Formula  Space group  Method  Result
Cs4Sn2Te7  C2/c  r2SCAN+rVV10  electron mass (along b) 0.47 m_e; electron mass (along a) 1.6 m_e; electron mass (normal to the ab plane) 4.3 m_e
HfAg₂K₂Te₄  #21  r2SCAN+rVV10  electron mass (along a) 0.42 m_e; electron mass (along c) 0.56 m_e; electron mass (along b) 1.0 m_e